According to PET-OMAD-S (machine-learned potential), ZnAl2SnBi4 in I-42m, #121 has a V/N of 33.0 Å³/atom.
At the WC level, TiRuFeGe in F-43m, #216 (+3% [001] uniaxial strain) (remark: without LO-TO splitting) shows a highest optical phonon frequency at Γ of 270 cm⁻¹.
At the PET-OMAD-S (machine-learned potential) level, CdHg3ZnSe5 in Imm2 (at 8 GPa) (remark: without LO-TO splitting) shows a highest optical phonon frequency at Γ of 254 cm⁻¹.
At the r²SCAN+SOC level, Hf2WTiSi4 in Pmm2, #25 (in the Nb2WTiSi4 lattice) shows a density of states within about 0.2 eV of the Fermi energy of 0.628 states/eV per atom.
At the HSE level, ordered W0.25Mo0.75N in P3m1, #156 shows an elastic constant C33 of 679.6 GPa, an elastic constant C44 of 45.55 GPa, a Voigt-Reuss-Hill Poisson ratio ν_VRH of 0.401, a vL (polycrystal) of 6.330 km/s, a transverse wave speed cT in a polycrystalline solid of 2.574 km/s and a θD from the mean sound velocity of 384.0 K.
According to HSE, SnGeSeTe in P21/m (+2% uniaxial strain along [010]) (remark: doubtful: the step to a band edge, which was taken from another method's bands, may not hold here) has a theoretical Eg of 0.82 eV.
At the DD-r²SCANH level, Au2Tl2I3Br5 in P1, #1 (+3% biaxial strain in (001), no Poisson relaxation) shows a theoretical smallest direct gap of 1.803 eV.
According to r²SCAN, In3GaPAs3 in R3m, #160 has a V/N of 26.4 Å³/atom.